First-principles data

| Formula | Case | Method | Remark | Work function of the unfunctionalized surface [eV] |
|---|---|---|---|---|
| pristine Cu(100) | ordered monolayer of the carboxylic acid C11H5F17O2 (R-COOH → RCOO* + ½ H2, R = 1H,1H,2H,2H-perfluorodecyl), coverage 3.16 molecules nm⁻², 1 per surface cell | optB88-vdW on rev-vdW-DF2 geometries | not checked against measurements; noisy by about 0.05 eV | 4.85 |